* In-substituted wurtzite Ga0.75Sc0.25N (4.17% cation-site substitution), stress-free, one quasi-random Ga34Sc12In2N48 cell, uniform polarization reversal through the layered hexagonal structure: r2SCAN+rVV10 (remark: this method missed its lab check; real films switch at far lower fields) forward intrinsic coercive field (maximum-slope estimate from the switching path) 25.3 MV/cm, intrinsic coercive field from the maximum slope of the switching path, backward 25.1 MV/cm
* amorphous InGaZnO4 of low density (5.53 g/cm³), 96 O atoms, defect-free, quenched sample 7: r²SCAN (remark: not checked against measurements; a learned potential made the glass) mean initial-state ΔEB(O 1s) for the 8 sites with 2 In + 2 Zn coordination (zero at the mean of all O sites) 0.12 eV, average initial-state O 1s binding energy shift of the 4 atoms coordinated by 3 In, relative to the average over all O atoms -0.26 eV, mean initial-state ΔEB(O 1s) for the 4 sites with 3 In + 1 Zn coordination (zero at the mean of all O sites) 0.05 eV, mean initial-state ΔEB(O 1s) for the 6 sites with 1 In + 2 Ga coordination (zero at the mean of all O sites) 0.22 eV, mean initial-state ΔEB(O 1s) of the 14 atoms bonded to 1 In, 1 Ga and 1 Zn (vs. mean of all O) -0.19 eV, mean initial-state ΔEB(O 1s) of the 5 atoms bonded to 1 In, 1 Ga and 2 Zn (vs. mean of all O) 0.10 eV